Relaxed structures from a DFT study of V on Si's site at the perfect screw dislocation in SiC (F-43m)

They can include metastable forms and reference structures, such as a clean host or a free molecule. Learned potentials proposed many of the starting structures, and made any amorphous part.

The defect in the dipole's cell (C288Si287V, net moment 1 μB), relaxed in r2SCAN:
576
Lattice="16.3671 -15.1168 1.5399 15.8743 15.1168 -1.5401 0 0 12.3218" pbc="T T T"
Si 23.152 7.87 -0.744
C 10.64 7.189 -0.569
C 21.36 7.274 -0.585
Si 10.642 5.306 -0.52
Si 12.422 7.83 -0.462
Si 19.55 10.425 -0.456
C 14.236 4.708 -0.381
C 19.581 4.759 -0.434
Si 16.01 5.357 -0.375
C 16 7.243 -0.407
Si 17.779 7.891 -0.436
C 12.418 9.715 -0.431
C 17.77 9.779 -0.394
Si 14.192 10.364 -0.36
Si 14.263 2.821 -0.273
C 14.175 12.25 -0.247
Si 15.936 12.909 -0.217
C 10.923 -0.392 0.047
Si 31.338 0.304 0.027
Si 23.096 0.403 -0.038
C 15.88 14.795 -0.021
Si 4.423 0.369 0.069
Si 10.876 -2.281 0.294
Si 21.506 -2.171 0.335
C 4.374 2.249 0.297
Si 27.687 2.779 0.331
C 25.907 2.114 0.423
C 9.127 -2.991 0.523
Si 6.147 2.869 0.502
C 23.39 -5.357 0.648
Si 9.094 -4.819 0.602
C 6.143 4.755 0.579
Si 24.063 5.343 0.7
C 24.064 7.23 0.742
C 7.284 -5.363 0.844
Si 7.937 5.342 0.811
C 7.942 7.232 0.764
Si 25.176 -4.763 0.894
C 25.161 -2.865 0.922
C 22.261 4.776 0.927
Si 9.736 7.833 0.926
Si 22.259 2.914 1.003
Si 20.463 7.906 0.991
C 20.46 9.797 1.038
Si 5.422 -2.137 1.146
C 8.271 -0.461 1.121
C 9.805 2.145 1.073
C 11.552 4.685 1.066
Si 13.331 5.327 1.133
Si 18.685 5.382 1.114
C 13.322 7.214 1.096
C 18.679 7.27 1.088
Si 15.1 7.86 1.134
Si 11.517 10.347 1.095
C 3.65 -2.8 1.204
Si 26.936 -2.257 1.234
C 20.493 2.248 1.216
Si 11.576 2.796 1.176
C 16.909 4.736 1.175
C 15.09 9.747 1.172
Si 16.865 10.397 1.173
C 15.165 2.193 1.305
Si 16.931 2.849 1.282
C 16.838 12.283 1.288
C 26.827 -0.381 1.486
C 18.751 -0.295 1.531
Si 9.947 0.267 1.46
Si 15.225 0.307 1.508
Si 20.486 0.359 1.454
C 13.473 -0.351 1.554
C 5.318 -0.256 1.577
Si 1.752 0.339 1.553
Si 28.646 0.276 1.562
Si 13.517 -2.237 1.744
C 15.409 -12.925 1.753
Si 17.176 -12.269 1.774
C 17.076 -2.836 1.76
Si 18.841 -2.18 1.766
C 28.6 2.16 1.818
Si 3.476 2.876 1.84
C 17.153 -10.383 1.878
Si 13.574 -9.796 1.918
Si 18.928 -9.737 1.938
Si 15.343 -7.259 1.917
C 15.332 -5.372 1.879
Si 17.106 -4.723 1.875
C 11.753 -2.889 1.85
C 22.414 -2.819 1.949
C 11.792 -10.444 1.985
C 13.565 -7.908 1.955
C 18.92 -7.852 1.962
C 20.69 -5.333 2.002
Si 11.763 -4.773 1.957
Si 8.18 -2.249 2.01
Si 9.983 -7.287 2.123
Si 20.701 -7.215 2.056
C 9.984 -5.408 2.122
Si 22.478 -4.698 2.115
Si 6.998 0.446 2.105
C 7.053 2.31 2.095
Si 24.988 2.801 2.105
C 24.98 4.693 2.167
Si 23.156 7.878 2.336
Si 6.377 -4.696 2.447
C 8.858 4.7 2.425
C 26.104 -5.403 2.462
C 6.385 -2.794 2.541
V 24.251 -2.177 2.544
Si 23.128 0.416 2.548
C 23.183 2.291 2.497
Si 8.859 2.807 2.492
Si 21.364 5.39 2.507
C 10.637 7.209 2.511
C 21.363 7.274 2.497
C 19.583 4.759 2.647
Si 10.645 5.318 2.56
Si 12.42 7.839 2.618
Si 17.778 7.888 2.645
C 12.413 9.726 2.649
Si 19.549 10.419 2.623
C 27.88 -2.885 2.747
C 14.232 4.703 2.699
Si 16.008 5.354 2.705
C 15.999 7.241 2.673
C 17.769 9.775 2.686
Si 14.189 10.37 2.72
Si 2.729 -2.176 2.81
Si 29.642 -2.236 2.849
C 12.481 2.16 2.78
C 17.832 2.225 2.842
Si 14.256 2.815 2.808
Si 19.598 2.875 2.755
C 14.168 12.258 2.835
Si 15.932 12.912 2.866
C 21.429 -0.257 3.019
C 29.593 -0.35 3.046
Si 12.534 0.279 3.043
Si 17.874 0.338 3.04
C 10.731 -0.376 3.132
C 2.631 -0.292 3.06
C 16.127 -0.322 3.075
Si 31.347 0.308 3.087
Si 4.366 0.36 3.142
C 15.869 14.799 3.063
Si 26.068 0.283 3.176
C 18.077 -12.891 3.291
Si 14.501 -12.303 3.326
C 14.418 -2.866 3.3
Si 16.18 -2.208 3.266
C 14.477 -10.414 3.434
Si 16.254 -9.763 3.427
C 18.012 -5.34 3.442
Si 14.437 -4.751 3.411
C 19.765 -2.804 3.372
Si 10.833 -2.252 3.375
Si 21.538 -2.139 3.406
C 4.373 2.251 3.378
Si 27.704 2.805 3.424
C 19.829 -10.357 3.486
C 16.243 -7.875 3.458
Si 12.669 -7.285 3.513
Si 18.023 -7.228 3.485
C 12.665 -5.401 3.482
Si 19.793 -4.697 3.498
C 25.937 2.164 3.531
Si 10.894 -9.808 3.573
Si 21.609 -9.724 3.624
C 10.889 -7.926 3.618
C 21.608 -7.841 3.63
C 9.045 -2.82 3.599
C 24.405 -0.395 3.627
Si 6.137 2.926 3.592
C 23.403 -5.345 3.726
Si 9.064 -4.743 3.679
C 6.139 4.787 3.666
Si 23.4 -7.236 3.785
Si 24.06 5.339 3.779
C 7.943 7.24 3.846
C 24.063 7.228 3.819
C 7.279 -5.346 3.924
Si 7.941 5.351 3.892
Si 25.212 -4.785 3.97
C 22.267 4.75 4.01
Si 9.736 7.839 4.019
C 25.301 -2.949 4.093
Si 22.272 2.862 4.097
C 11.546 4.675 4.145
Si 20.459 7.904 4.071
C 20.453 9.79 4.12
Si 5.423 -2.158 4.224
C 9.785 2.118 4.175
Si 13.329 5.323 4.213
Si 18.684 5.381 4.194
C 13.321 7.212 4.174
C 18.677 7.267 4.168
Si 15.1 7.86 4.213
C 15.091 9.748 4.25
Si 11.519 10.347 4.186
C 3.65 -2.81 4.283
Si 27.023 -2.262 4.316
C 20.498 2.247 4.298
Si 11.566 2.782 4.263
C 16.908 4.735 4.254
Si 16.867 10.399 4.252
C 15.165 2.193 4.382
Si 16.931 2.849 4.36
C 16.841 12.287 4.366
Si 20.542 0.367 4.529
C 13.471 -0.354 4.602
C 27.055 -0.375 4.576
C 5.26 -0.29 4.634
C 18.781 -0.288 4.61
Si 1.751 0.34 4.643
Si 15.221 0.306 4.57
Si 28.747 0.288 4.644
Si 6.979 0.419 4.621
Si 9.901 0.242 4.718
C 15.412 -12.922 4.829
C 17.087 -2.831 4.843
Si 13.513 -2.239 4.812
Si 17.178 -12.267 4.852
C 11.749 -2.895 4.907
Si 18.855 -2.171 4.854
C 28.627 2.172 4.899
Si 3.475 2.876 4.923
C 17.156 -10.38 4.958
Si 13.581 -9.786 5.001
Si 18.932 -9.734 5.018
C 13.57 -7.9 5.038
C 18.925 -7.848 5.042
Si 15.347 -7.254 4.999
C 15.337 -5.368 4.962
Si 11.761 -4.777 5.025
Si 17.112 -4.718 4.957
C 11.803 -10.426 5.071
Si 20.708 -7.211 5.135
C 20.702 -5.323 5.083
C 22.503 -2.808 5.077
Si 9.982 -7.289 5.185
C 9.981 -5.409 5.171
Si 22.492 -4.7 5.199
C 24.403 -0.44 5.24
C 7.043 2.242 5.153
Si 24.966 2.804 5.193
Si 8.173 -2.301 5.267
C 24.972 4.697 5.252
Si 23.153 7.87 5.416
Si 6.366 -4.71 5.535
Si 24.315 -2.28 5.489
C 8.849 4.693 5.503
C 26.102 -5.395 5.57
C 6.366 -2.822 5.643
C 8.263 -0.47 5.606
C 23.167 2.247 5.612
Si 8.839 2.799 5.569
Si 10.642 5.308 5.639
Si 21.361 5.394 5.578
C 10.64 7.192 5.588
C 21.36 7.273 5.573
C 19.582 4.758 5.725
Si 12.422 7.832 5.698
Si 17.779 7.891 5.725
C 12.42 9.717 5.729
Si 19.55 10.424 5.704
Si 19.596 2.874 5.832
C 14.236 4.708 5.779
Si 16.011 5.357 5.785
C 16 7.244 5.753
C 17.77 9.779 5.767
Si 14.193 10.366 5.801
C 27.89 -2.888 5.859
Si 2.734 -2.17 5.89
Si 29.646 -2.235 5.948
C 12.499 2.164 5.86
C 17.829 2.224 5.921
Si 14.263 2.821 5.887
C 14.179 12.252 5.919
Si 15.939 12.91 5.947
C 2.661 -0.286 6.144
C 21.383 -0.287 6.122
Si 12.617 0.279 6.12
Si 17.869 0.338 6.11
Si 26.037 0.258 6.074
C 15.883 14.796 6.141
C 10.922 -0.392 6.207
C 16.112 -0.32 6.151
C 29.6 -0.349 6.16
Si 31.347 0.309 6.187
Si 4.423 0.369 6.23
Si 23.097 0.434 6.182
Si 16.175 -2.206 6.344
C 18.076 -12.89 6.373
Si 14.515 -12.291 6.409
C 14.409 -2.861 6.378
C 14.486 -10.406 6.514
Si 16.259 -9.758 6.508
C 16.248 -7.872 6.538
C 18.017 -5.339 6.522
Si 14.434 -4.748 6.491
C 19.775 -2.809 6.457
Si 10.876 -2.28 6.455
Si 21.55 -2.153 6.507
C 4.374 2.249 6.458
Si 27.693 2.789 6.495
C 19.829 -10.355 6.568
Si 12.666 -7.279 6.594
Si 18.026 -7.226 6.566
C 12.657 -5.393 6.563
Si 19.797 -4.696 6.58
C 25.913 2.13 6.593
Si 10.889 -9.801 6.654
Si 21.608 -9.717 6.714
C 10.881 -7.91 6.699
C 21.609 -7.834 6.715
C 9.127 -2.99 6.684
Si 6.147 2.869 6.662
C 6.143 4.756 6.74
C 23.401 -5.339 6.815
Si 9.094 -4.818 6.763
Si 23.402 -7.233 6.87
Si 24.063 5.349 6.862
C 7.942 7.23 6.925
C 24.065 7.235 6.904
C 7.284 -5.363 7.004
Si 7.937 5.341 6.971
Si 25.188 -4.738 7.066
C 22.26 4.788 7.089
Si 9.737 7.828 7.084
C 25.173 -2.82 7.156
C 9.805 2.145 7.233
Si 22.258 2.93 7.17
C 11.552 4.684 7.224
C 18.68 7.269 7.248
Si 20.463 7.905 7.151
C 20.46 9.797 7.198
Si 5.421 -2.137 7.307
C 8.27 -0.462 7.281
Si 11.576 2.796 7.336
C 16.909 4.736 7.335
Si 13.331 5.327 7.293
Si 18.685 5.382 7.274
C 13.322 7.213 7.256
Si 15.1 7.86 7.294
C 15.09 9.747 7.333
Si 11.518 10.342 7.255
Si 16.865 10.397 7.335
C 3.649 -2.8 7.366
Si 26.961 -2.25 7.386
C 20.494 2.251 7.378
Si 16.931 2.849 7.442
C 15.165 2.194 7.465
C 16.838 12.283 7.451
C 26.862 -0.373 7.644
Si 9.947 0.266 7.621
Si 20.484 0.359 7.614
C 13.472 -0.351 7.715
C 5.317 -0.257 7.738
C 18.75 -0.293 7.692
Si 1.754 0.339 7.714
Si 15.224 0.307 7.668
Si 28.662 0.282 7.72
C 15.415 -12.92 7.914
Si 17.18 -12.265 7.935
C 17.082 -2.833 7.919
Si 13.516 -2.236 7.904
Si 18.849 -2.177 7.932
C 17.157 -10.378 8.039
C 15.335 -5.37 8.039
Si 17.11 -4.72 8.035
C 11.753 -2.888 8.01
C 28.606 2.164 7.979
Si 3.476 2.875 8.001
C 11.796 -10.436 8.147
Si 13.578 -9.791 8.079
Si 18.932 -9.733 8.099
C 13.567 -7.904 8.116
C 18.926 -7.845 8.123
Si 15.346 -7.256 8.078
Si 11.763 -4.772 8.117
Si 20.709 -7.206 8.218
C 20.705 -5.316 8.167
C 22.505 -2.789 8.193
Si 8.18 -2.249 8.17
Si 9.984 -7.285 8.285
C 9.985 -5.406 8.283
Si 22.497 -4.693 8.293
Si 6.997 0.445 8.266
C 7.053 2.308 8.255
Si 24.982 2.81 8.27
C 24.98 4.699 8.33
Si 23.155 7.88 8.498
C 26.107 -5.411 8.623
Si 6.377 -4.696 8.607
C 8.858 4.696 8.585
C 6.385 -2.794 8.701
Si 24.301 -2.249 8.734
Si 23.112 0.453 8.662
C 23.175 2.318 8.671
Si 8.859 2.805 8.652
Si 10.645 5.314 8.72
Si 21.362 5.395 8.67
C 10.637 7.201 8.67
C 21.363 7.278 8.659
C 19.583 4.761 8.808
C 15.999 7.24 8.834
Si 12.419 7.835 8.778
Si 17.778 7.888 8.805
C 12.411 9.722 8.811
C 17.769 9.775 8.847
Si 19.549 10.419 8.785
C 27.877 -2.89 8.91
C 12.481 2.16 8.94
Si 19.596 2.877 8.915
C 14.231 4.703 8.86
Si 16.008 5.353 8.866
Si 14.187 10.368 8.882
Si 2.728 -2.176 8.973
Si 29.64 -2.237 9.013
C 17.83 2.226 9.003
Si 14.255 2.815 8.969
C 14.162 12.255 8.999
Si 15.928 12.91 9.029
C 29.596 -0.351 9.208
C 2.63 -0.294 9.222
C 16.125 -0.321 9.235
C 21.432 -0.255 9.181
Si 12.534 0.279 9.204
Si 17.872 0.339 9.2
Si 31.347 0.307 9.249
C 15.865 14.796 9.226
C 10.731 -0.376 9.293
Si 26.07 0.267 9.306
Si 4.365 0.359 9.303
Si 16.177 -2.208 9.424
C 18.078 -12.891 9.453
Si 14.505 -12.299 9.488
C 14.416 -2.866 9.458
C 19.764 -2.8 9.536
Si 10.833 -2.252 9.535
C 4.371 2.249 9.539
C 14.479 -10.411 9.595
C 19.828 -10.358 9.647
Si 16.256 -9.761 9.588
C 16.245 -7.874 9.619
Si 18.024 -7.227 9.646
C 12.664 -5.4 9.643
C 18.013 -5.338 9.602
Si 14.437 -4.751 9.571
Si 21.536 -2.139 9.59
C 24.39 -0.46 9.635
Si 27.699 2.796 9.583
Si 10.895 -9.805 9.733
Si 12.67 -7.284 9.674
Si 19.793 -4.692 9.661
C 25.927 2.145 9.688
Si 21.607 -9.727 9.785
C 10.89 -7.924 9.779
C 21.606 -7.846 9.792
Si 9.064 -4.743 9.84
C 9.045 -2.82 9.76
Si 6.136 2.922 9.753
C 6.137 4.782 9.827
Si 23.398 -7.248 9.949
C 23.402 -5.364 9.896
Si 24.058 5.341 9.941
C 7.941 7.228 10.008
C 24.062 7.229 9.981
C 7.279 -5.345 10.086
Si 25.213 -4.823 10.139
Si 7.94 5.344 10.054
C 25.243 -2.995 10.209
C 22.263 4.757 10.177
Si 9.736 7.822 10.181
Si 20.459 7.905 10.234
C 9.785 2.117 10.336
Si 22.267 2.871 10.258
C 11.546 4.674 10.306
C 13.32 7.211 10.335
C 18.677 7.267 10.329
C 20.453 9.79 10.281
Si 11.511 10.335 10.349
C 3.65 -2.811 10.444
Si 5.423 -2.158 10.385
Si 11.566 2.781 10.424
C 16.908 4.735 10.416
Si 13.328 5.322 10.374
Si 18.683 5.382 10.356
Si 15.1 7.859 10.374
C 15.09 9.746 10.411
Si 16.866 10.397 10.413
Si 26.991 -2.285 10.464
C 15.164 2.193 10.543
C 20.494 2.251 10.459
Si 16.93 2.849 10.521
C 16.841 12.285 10.527
C 27.04 -0.395 10.721
Si 15.22 0.305 10.731
Si 20.539 0.371 10.686
C 13.47 -0.354 10.763
C 5.259 -0.291 10.795
C 18.777 -0.287 10.769
Si 1.748 0.338 10.806
Si 28.735 0.276 10.801
Si 6.979 0.418 10.783
Si 9.901 0.241 10.879
C 15.412 -12.923 10.991
Si 17.178 -12.269 11.013
C 17.075 -2.832 10.999
Si 13.512 -2.24 10.972
Si 18.839 -2.174 11.009
C 17.154 -10.382 11.119
C 15.333 -5.37 11.122
Si 17.107 -4.72 11.116
C 11.749 -2.895 11.068
C 28.621 2.161 11.057
Si 3.473 2.873 11.085
C 11.799 -10.433 11.231
Si 13.578 -9.79 11.162
Si 18.93 -9.737 11.179
C 13.567 -7.903 11.198
C 18.921 -7.852 11.203
Si 15.345 -7.257 11.16
C 20.693 -5.332 11.244
Si 11.761 -4.778 11.186
C 22.473 -2.825 11.244
Si 9.982 -7.289 11.346
Si 20.703 -7.218 11.297
C 9.981 -5.409 11.332
C 24.381 -0.481 11.308
C 7.043 2.24 11.314
Si 24.962 2.795 11.347
Si 22.48 -4.714 11.362
Si 8.174 -2.301 11.428
C 24.969 4.69 11.41
Si 24.282 -2.316 11.623
C 26.102 -5.422 11.729
Si 6.366 -4.709 11.696
Si 8.839 2.798 11.731
C 8.849 4.691 11.665
Si 21.359 5.394 11.742
C 6.367 -2.822 11.804
C 8.263 -0.471 11.767
C 23.165 2.23 11.767
C 27.863 -2.898 12.016
C 12.499 2.164 12.022
Si 19.594 2.875 11.993
Si 2.733 -2.171 12.051
Si 29.629 -2.242 12.108
C 17.827 2.224 12.082
Si 26.015 0.235 12.21
C 29.585 -0.356 12.322
C 2.66 -0.287 12.305
C 16.111 -0.321 12.313
C 21.377 -0.293 12.284
Si 12.617 0.279 12.282
Si 17.868 0.338 12.271
C 18.074 -12.893 12.534
C 14.406 -2.862 12.539
Si 16.171 -2.207 12.504
Si 14.51 -12.297 12.568
C 19.74 -2.815 12.602
C 14.481 -10.412 12.675
C 19.826 -10.359 12.728
Si 16.255 -9.763 12.668
C 16.243 -7.877 12.699
Si 18.021 -7.232 12.726
C 12.655 -5.395 12.724
C 18.007 -5.345 12.682
Si 14.431 -4.749 12.652
Si 19.783 -4.703 12.738
Si 10.887 -9.806 12.814
Si 12.664 -7.282 12.755
Si 21.605 -9.722 12.875
C 10.879 -7.915 12.86
C 21.603 -7.843 12.875
Si 23.396 -7.244 13.029
